IrNi₂Cr (Pmm2) by DFT-r2SCAN -> magnetic moment per atom 0.0 Bohr magnetons per atom
PaCs₃Cl₇ (Cm) by r2SCAN+rVV10 -> magnetic moment per atom 0.1 Bohr magnetons per atom
CeNpPSe (R3m) by DFT-r2SCAN -> magnetic moment per atom 0.0 Bohr magnetons per atom
FeCs₃Se₃ (Cmce) by r2SCAN+rVV10 -> magnetic moment per atom 0.0 Bohr magnetons per atom
Ba2MnZn2As2O2 (I4/mmm) by DFT-r2SCAN -> magnetic moment per atom 0.0 Bohr magnetons per atom
V₄GaLiO₈ (I-4) by r2SCAN+U -> magnetic moment per atom 0.0 Bohr magnetons per atom
Ti3Zn2In (P4/mmm) by DFT-r2SCAN -> magnetic moment per atom 0.0 Bohr magnetons per atom
AgTlKBr₆ (C2) by r2SCAN+rVV10 -> magnetic moment per atom 0.0 Bohr magnetons per atom
La4CoNi3 (Pmm2) by DFT-r2SCAN -> magnetic moment per atom 0.0 Bohr magnetons per atom
PdCu₂Tl₃F₉ (C2) by r2SCAN+U -> magnetic moment per atom 0.0 Bohr magnetons per atom
Ga₂Sc₆N (Fm-3m) by DFT-r2SCAN -> magnetic moment per atom 0.1 Bohr magnetons per atom
Cu₂AgRb₃Br₈ (P-3m1) by r2SCAN+rVV10 -> magnetic moment per atom 0.0 Bohr magnetons per atom
PuIn₂Ba₃O₉ (P-3m1) by r2SCAN+U -> magnetic moment per atom 0.0 Bohr magnetons per atom
MgEuCsTe₃ (Cmcm) by r2SCAN+rVV10 -> magnetic moment per atom 0.0 Bohr magnetons per atom
Pa₂MnMgO₈ (C2) by DFT-r2SCAN -> magnetic moment per atom 0.0 Bohr magnetons per atom
Ir₁₂Rh₃Ni (P4/mmm) by DFT-r2SCAN -> magnetic moment per atom 0.1 Bohr magnetons per atom